First-principles data

formula  space group  system  functional  remark  result
CpH adsorbed on N/Ti-terminated TiN(100)  -  -  rev-vdW-DF2  this method missed its lab check on binding energies  G$_{ads}$ (harmonic), 10 Pa, 200 °C 0.53 eV; G$_{ads}$ (harmonic), 10 Pa, 300 °C 0.77 eV; G$_{ads}$ (harmonic), 10 Pa, 400 °C 1.01 eV
2×1-reconstructed Si(100) with both atoms of each dimer terminated by one H apiece  -  SiH3(NSi2H6) adsorbed, 1.18 nm² periodic slab, gas held at 10 Pa  transition-state theory on r2SCAN+rVV10  not checked against measurements  log10 θ$_{mol}$,eq (fractional, non-reactive) at 250 °C -9.6
the aqueous cleavage of the Si-O bond of Si(OSi(OH)3)F2-OSi(OH)3 (a cluster model of SiO2) by water  -  3 further explicit waters, in pure water, an alternative to the lowest path found, associative path  r2SCAN-D4/SMD//B3LYP-D4  this method missed its lab check  Gibbs free energy barrier at 25 °C (largest rise from the reactants or any preceding minimum) 39.9 kJ/mol
rutile TiO$_{2}$ supercell (8 formula units) containing 1 oxygen vacancy and 2 Y substituting for Ti  -  lowest-energy configuration found, (110) film under -2% biaxial strain, space group P1  r2SCAN+rVV10  not checked against measurements; for one orientation of the dopants  fractional contribution of oxygen to the valence band edge 0.98; fractional contribution of titanium to the conduction band edge 0.93; fractional contribution of oxygen to the conduction band edge 0.05
gas-phase reaction Al(NEtMe)3 + H2O → Al(NEtMe)2(OH) + HNEtMe  -  -  r2SCAN-D4//PBE0-D3(BJ)  not checked against measurements  enthalpy change of the reaction at 298 K -56.4 kJ/mol
the gas-phase dissociative electron attachment e⁻ + Si(iPr)3 → Si(iPr)2 + iPr⁻  -  -  r2SCAN-D4//ωB97X-D3(BJ)  not checked against measurements  thermodynamic threshold energy at 0 K 2.78 eV
Si in place of one Rh atom 0.5 Å below the Si-terminated MnP-type RhSi(011) surface  -  Si relaxes to an off-site position, axes chosen so that b < a < c  BEEF-vdW on rescaled rev-vdW-DF2 geometries  the same calculation in rev-vdW-DF2 missed its lab check on pure metals; reference state: a whole plane shifted sideways, so it may depend on the slab's size  segregation energy E$_{seg}$ with respect to the same type of site at a depth of 3.3 Å (negative if this site is favoured) -0.49 eV
a 4-atom Pd cluster on bare β-Mo2N(001)  -  lowest flat-lying form  DFT (PBEsol)  -  shortest Pd-Pd distance in the cluster 2.74 Å; shortest distance to a surface N atom 2.08 Å; overall charge state of the cluster from Bader charge analysis -1.58 e; Σm_Hirshfeld over the cluster atoms (spin only) 0.0 Bohr magnetons; energy to detach the cluster from the support with its shape held frozen (positive if bound) 13.56 eV
dissociation of SiIN(C(CH$_{3}$)(NCH$_{3}$))(CH$_{3}$)* into Me-amd* and SiI* on Si-terminated CoSi$_{2}$(111)  -  Me-amd: N,N'-dimethylacetamidinate  RPBE//rev-vdW-DF2  not checked against measurements  reaction energy relative to isolated adsorbed species, without coadsorbate interactions -0.03 eV
a-InGaZnO$_{4}$ model prepared by cooling at 270 K/ps  -  O atom (bonded to 2 Ga and 1 Zn; 2.67 Å from the defect) at an O vacancy holding one H (charge -1; as H on metal; the missing O was bonded to 1 In, 1 Ga and 2 Zn; nearest metals Ga at 1.9 Å, In at 2.2 Å, Zn at 2.2 Å, Zn at 2.7 Å and Zn at 3.6 Å)  HSE06 on r2SCAN geometries  such values missed their lab check; a learned potential made the glass; it may ionize in a larger cell; metals trap two of the electrons, and in HSE06 such forms are almost never as stable as charge +1  ¹⁷O C_Q 4.92 MHz
AlBr$_{2}$I* → AlBr$_{2}$* + I* on Al/Sc-terminated Al$_{3}$Sc(111)  -  -  rev-vdW-DF2  this method missed its lab check; the saddle has no imaginary mode on a rigid slab  barrier height from the adsorbed reactant to the transition state 0.10 eV; transition-state level on the energy profile, with the gas-phase reactant as zero -2.16 eV
gaseous BO⁺  -  singlet, cation of: boron monoxide  r2SCAN-D4//ωB97X-D3(BJ)  -  singlet–triplet splitting ΔE$_{ST}$ (triplet minus singlet, no ZPE) 0.14 eV
Al$_{2}$O$_{3}$-on-SiO$_{2}$ dielectric stack on the (001) surface of silicon  -  Al atom (bonded to 5 O at 1.77 to 2.05 Å; 3.2 Å into the amorphous Al2O3 from the SiO2/Al2O3 interface nearest the channel's lower face) in a stack  PBEsol ΔSCF on HSE06 geometries  atoms' shifts narrowly missed their lab check; one small model of the interface; a final state kept from drawing electrons into an empty level; the frozen core made Al's shifts 12% off in test molecules  ΔBE(Al 2p) vs. the amorphous Al$_{2}$O$_{3}$ interior mean 0.41 eV; ΔE$_{B}$(Al 2p, initial state) relative to the amorphous Al$_{2}$O$_{3}$ interior mean 0.44 eV; total minus initial-state Al 2p core-level shift (both relative to the mean line inside the amorphous Al$_{2}$O$_{3}$) -0.03 eV
gaseous AlH2(NEtMe2)  -  name: (ethyldimethylamine)dihydridoaluminium  binary-encounter-Bethe (BEB) theory on Hartree-Fock orbitals with an ωB97M-V threshold  not checked against measurements  total electron ionization cross section at 8 eV 0.957 Å²; total electron ionization cross section at 10 eV 1.66 Å²; total electron ionization cross section at 12 eV 2.49 Å²; total electron ionization cross section at 15 eV 4.01 Å²; total electron ionization cross section at 20 eV 7.49 Å²; total electron ionization cross section at 30 eV 12.6 Å²
buckled-dimer Si$_{0.5}$Ge$_{0.5}$(100)p(2×2) surface without adsorbates  -  I atom (bonded to Si of the surface) of reacted SiH2I2 (split into H2ISi (on Ge and Si) and I (on Si)), coverage 0.82 × 10¹⁴ cm⁻²  r2SCAN ΔSCF on r2SCAN+rVV10 geometries  its lab check passed, but had no case like this; one random arrangement of the alloy; other products may be lower  I 3d5/2 core-electron binding energy (CEBE) from the adsorbate-free substrate's vacuum level on a scale anchored to one measured line 624.55 eV
hydroxylated α-Al2O3(0001), with 15.3 bridging OH per nm²  -  band of the bend of OH bonded to two Al (mixed with the rock of CH3 bonded to Si; the 2nd highest in wavenumber of 3 such; 2 modes per cell) at the reacting site after the step O-H* + SiMe3Cl → O-SiMe3* + HCl, 1.4 nm² cell  r2SCAN+rVV10  not checked against measurements; the product may have lower forms  infrared intensity per cell for polarization perpendicular to the surface 21 km/mol
Pd$_{2}$Nb  Immm, no. 71  orientation-averaged, single crystal, diffuse surface scattering (p = 0)  RPBE + a Boltzmann size-effect model  not checked against measurements; its bulk resistivity comes from a calculation that missed its lab check  295 K resistivity of a 5 nm-thick film 26.0 μΩ·cm; 295 K resistivity of a 10 nm-thick film 20.6 μΩ·cm; 295 K resistivity of a 20 nm-thick film 17.8 μΩ·cm; 295 K resistivity of a 50 nm-thick film 16.2 μΩ·cm
SiCl(CH$_{3}$)$_{3}$(ads) → SiCl(CH$_{3}$)$_{2}$(ads) + CH$_{3}$(ads) on Ru(0001)  -  -  r2SCAN+rVV10//rev-vdW-DF2  not checked against measurements  reaction energy relative to isolated adsorbed species, without coadsorbate interactions -1.21 eV
PbHgCa  P6$_{3}$/mmc, no. 194  after r2SCAN structural relaxation  HSE06 + Boltzmann transport with a constant relaxation time  the same calculation in r2SCAN missed its lab check on Hall coefficients for a constant mean free path  ordinary low-field Hall coefficient R$_{H}$ for B ∥ a at 295 K (negative for electrons) -4.62 ×10⁻¹⁰ m³/C; ordinary weak-field Hall coefficient at 295 K with the field along the c axis (negative for electron-like carriers) -6.50 ×10⁻¹⁰ m³/C; low-field ordinary Hall constant at 295 K, averaged over field directions (positive if hole-like) -5.25 ×10⁻¹⁰ m³/C
AlN, layered hexagonal, buckling suppressed by constraint, La dopant on 8.33% of cation sites  -  film constrained in plane to the (0001) net of the wurtzite phase, equibiaxial strain +1%, alloy modeled by one Al$_{44}$La$_{4}$N$_{48}$ SQS  HSE06 on r2SCAN+rVV10 geometries  this method missed its lab check  theoretical E$_{g}$ (counting any defect levels) 3.6 eV
the aqueous cleavage of the Si-N bond of Si(OSiH3)2(NH2)-NHSiH3 (a cluster model of silicon oxynitride) by water (helped by H3PO4)  -  3 further explicit waters, etchant at 1 mol/L, associative path  ωB97M-V/SMD//B3LYP-D4  this method missed its lab check  ΔE$_{el}$(separated reactants → product complex) -115.5 kJ/mol
the reaction SiH3SiH2* → SiH3* + SiH2* on Mo/Si-terminated tetragonal MoSi2(110)  -  -  RPBE//rev-vdW-DF2  not checked against measurements; an adsorbate has partly split  reaction energy relative to isolated adsorbed species, without coadsorbate interactions 0.02 eV
amorphous In-Ga-Zn-O (In:Ga:Zn = 4:1:1)  -  O atom (bonded to 3 In and 1 Zn; 3.35 Å from the defect) at an O vacancy (charge 0; the missing O was bonded to 2 In and 2 Ga; nearest metals Ga at 1.5 Å, Ga at 1.7 Å, In at 2.3 Å, In at 2.4 Å and Ga at 3.4 Å)  r2SCAN meta-GGA  such values missed their lab check; a learned potential made the glass; the structure isn't a minimum in HSE06  ¹⁷O C_Q -2.35 MHz; EFG asymmetry parameter η 0.87
gas-phase dissociative electron attachment e⁻ + AlMe2I → AlMe2⁻ + I  -  -  PBE0-D3(BJ)//ωB97X-D3(BJ)  not checked against measurements  thermodynamic threshold energy at 0 K 2.94 eV
3C polytype of SiC (F-43m) with gallium substituting for 6.25% of the silicon at a dopant density of 3.0×10²¹ cm⁻³  -  periodically repeated neutral dopants, lattice constants fixed at the undoped r2SCAN values, no SOC  TASK on r2SCAN geometries  the same calculation in HSE06 missed its lab check  theoretical E$_{g}$(charged) − E$_{g}$(neutral) for the undoped host with as many holes in jellium 0.082 eV; m*$_{opt}$ (undoped host + jellium, same hole concentration) 0.704 mₑ; bare plasma frequency ω$_{p}$ of the pristine host at equal hole density in a uniform neutralising background 2.43 eV
Al$_{7}$BN$_{8}$  Cm, no. 8  point defect $\mathrm{Mg_{Al}}$, chemically ordered alloy, 4b site, 4 N neighbors, mean bond length 1.90 Å  G0W0 from r2SCAN + r2SCAN relaxation energies  the host's gap may be too narrow; not converged with the cell's size; not checked against measurements  ε(2+/1-) − E$_{v}$ 1.26 eV
crystalline SiO$_{2}$ in the α-cristobalite form, (101) face, with 4.9 F atoms/nm²  -  etch step (*O)2SiF2 + H(g) → (*O)SiHF2 + *O• (H• breaking the Si-O back bond, from the Si side; once the site has reacted with 1 HF), 1.63 nm² supercell  rev-vdW-DF2//r2SCAN+rVV10  not checked against measurements; other bonds change too  reaction energy from the separated reactants to the product 1.53 eV
o-HfO$_{2}$  Pca2$_{1}$, no. 29  point defect $\mathrm{Pd_{i}}$  HSE06 hybrid DFT  a lower state may be missing; less sure for a partly filled d or f shell; the host's gap may be too narrow; this method missed its lab check  ε(0/2-) − E$_{v}$ 4.81 eV; E$_{c}$ − ε(0/2-) 1.26 eV; ε(2-/4-) − E$_{v}$ 5.55 eV; E$_{c}$ − ε(2-/4-) 0.52 eV
the gas-phase reaction AsEt3 → AsHEt2 + C2H4  -  -  transition-state theory on ωB97M(2)//PBE0-D3(BJ)  not checked against measurements  decadic logarithm of k∞ in s⁻¹ at a temperature of 200 °C -17.8; decadic logarithm of k∞ in s⁻¹ at a temperature of 300 °C -12.2; decadic logarithm of k∞ in s⁻¹ at a temperature of 400 °C -8.3
tetragonal (P42/nmc) HfO2 with Si on 6.25% of the cation sites and Ce on 6.25% of the cation sites  -  stress-free, one quasi-random Hf28Si2Ce2O64 cell  r2SCAN+rVV10  the tetragonal cell is distorted, and is tetragonal only on average  volume per cation site 33.56 Å3
dissociative electron attachment to gas-phase ZrF(OH)$_{2}$ forming OH⁻ and ZrF(OH)  -  -  B2GP-PLYP-D3(BJ)//ωB97X-D3(BJ)  not checked against measurements; a ground state's spin is unsure  thermodynamic threshold energy at 0 K 4.03 eV
Σ3 asymmetric tilt GB in fcc Cu, (55$\bar{1}$) plane of one grain facing (117) of the other, tilt axis [1$\bar{1}$0]  -  -  DFT (PBEsol)  the same calculation in r2SCAN missed its lab check  GBE (grain boundary energy) 0.574 J m⁻²